Simulation summary

rock-salt RbBr (space group Fm-3m, No. 225), at 2 GPa | PW91+SOC | hole mass (harmonic mean over directions) 1.174 m_e
InGaSb2 (space group Pmn21) | DFT (PBEsol) | volume 32.0 Å³/atom
NiHgF3 (space group Pm-3m, No. 221) | DFT (PBEsol) | magnetic moment 0.41 μB/atom
VFeSb (space group F-43m), on the lattice of NbFeSb | DFT (PBEsol) | mean distance to the nearest neighbour 2.549 Å | mean distance from the V site to its 4 nearest neighbours 2.549 Å
TiAl2 (space group Cmmm, No. 65), +2% uniaxial strain along [010], other dimensions held | EAM (force field) | energy relative to the unstrained cell 3.625 meV/atom | uniaxial stress, positive in tension 3.384 GPa
TiSiO4 (space group F-43m, No. 216), at 6 GPa | DFT (PBE) | electron effective mass 3.31 m_e
In2TlGaTe4 (space group I222, No. 23), -3.6% biaxial strain in the (100) plane | DFT (PBEsol) | energy relative to the unstrained cell 13.38 meV/atom | mean in-plane stress, positive in tension -1.789 GPa
ordered Ta0.5Nb0.5As0.5P0.5 (space group Imm2, No. 44) | DFT (PBE) | volume 16.8 Å³/atom
CuPt-ordered Ga0.5Al0.5As (space group R3m, No. 160) | MACE-MPA-0 (machine-learned potential) | lowest optical phonon at the zone centre (negative if imaginary) 70.56 cm⁻¹
MgNiFe4O8 (space group R3m, No. 160) | LAK (remark: not the ground state) | largest spin moment on one atom 4.181 μB
Ba2SrTi3O9 (space group Amm2) | DFT (PBEsol) (remark: doubtful) | hole mass (harmonic mean over directions) 1.173 m_e
TaSbO5 (space group Amm2, No. 38) | mBJ | calculated band gap 2.18 eV
Sr2HfNbO6 (space group P4/mmm) | DFT (PBEsol) | density 6.743 g/cm³ | mean distance to the nearest neighbour 2.189 Å | lattice constant a 4.055 Å | lattice constant c 8.128 Å | mean distance from the Nb site to its 6 nearest neighbours 2.021 Å
LiPd2Sn (space group Fm-3m, No. 225) | PW91 | density of states within about 0.2 eV of the Fermi level 0.403 states/eV per atom | mean Fermi velocity 8.677 10⁵ m/s
Hf2N2O (space group C2/c, No. 15), -3% biaxial strain in the (001) plane | DFT (PBEsol) | volume 11.9 Å³/atom
zinc-blende CuCl, started as R3m | DFT (PBEsol) | density 4.428 g/cm³ | mean distance to the nearest neighbour 2.293 Å | lattice constant a 5.296 Å | shortest distance from Cu to another atom 2.293 Å [measured: density 4.14 g/cm³ (nantokite, measured specific gravity), a = 5.41 Å (zincblende (B3), 298 K)]
HfSi5N8 (space group I-4, No. 82), -1.6% uniaxial strain along [001] | PBE0@PBE | calculated smallest direct gap 5.576 eV
Bi2O2Te (space group I4/mmm, No. 139) | PW91 | density of states within about 0.2 eV of the Fermi level 0.049 states/eV per atom
B2NP (space group Amm2, No. 38) | rVV10 | formation energy -0.26 eV/atom
fluorite-type CoSi2 (space group Fm-3m) | DFT-LDA | density of states within about 0.2 eV of the Fermi level 0.334 states/eV per atom | mean Fermi velocity 7.609 10⁵ m/s
ThSbSe (space group P4/nmm, No. 129) | DFT (PBEsol) | lowest optical phonon at the zone centre (negative if imaginary) 56.07 cm⁻¹
InGaTe2 (space group R-3m) | PET-OMAD-S (machine-learned potential) | volume 26.7 Å³/atom
CrMoN2 (space group Pmm2, No. 25) | LDA (VWN) | density of states within about 0.2 eV of the Fermi level 0.610 states/eV per atom | mean Fermi velocity 3.594 10⁵ m/s
cubic Sr2Si (space group Fm-3m) | DFT (r2SCAN) | density 3.037 g/cm³ | mean distance to the nearest neighbour 3.305 Å | lattice constant a 7.632 Å | mean distance from the Sr site to its 4 nearest neighbours 3.305 Å